DFT (r2SCAN) predicts that interstitial H next to interstitial O in monoclinic HfO2 in P21/c (net spin 0 μB at charge +1 and 1 μB at charge 0, in a metastable form at charge 0) (remark: one charge is never the lowest (negative U); the host also self-traps holes; from an extrapolated curve; such barriers missed their lab check, and real ones can be far lower) has a classical activation energy for hole capture at charge 0, from the CC diagram of 0.09 eV and a Marcus barrier height for hole trapping at the defect with charge 0 of 0.15 eV.

DFT (r2SCAN) predicts that Sr_Hf in HfZrO4 (HZO) in Pc (total spin moment of 2 μB in the +2 charge state and 1 μB in the +1 charge state) (remark: the same atoms are lower as another defect; the host also self-traps holes; from an extrapolated curve; such barriers missed their lab check, and real ones can be far lower) has a classical activation energy for hole capture at charge +1, from the CC diagram of 0.23 eV and a Marcus barrier height for hole trapping at the defect with charge +1 of 0.23 eV.

DD-r²SCAN predicts that the H_i-O_C complex in 4H-silicon carbide (C k-site, spin moment 0 μB at q = +1, 1 μB at q = 0, not the ground-state structure at q = +1 but a metastable one) (remark: the carrier changes its orbital on the way; from an extrapolated curve; such barriers missed their lab check, and real ones can be far lower) has a height of the crossing point above the initial-state minimum in the configuration coordinate diagram, electron capture at q = +1 of 0.00 eV.